crystal & space group & method & remark & ΔE$_{mix}$ vs. R3m GeTe and R3m SnTe [meV per atom] \\
\hline
rhombohedral ordered Sn$_{0.75}$Ge$_{0.25}$Te & R3m & LDA (VWN) & doubtful: it includes the strain energy of another functional's geometry & 17.52 \\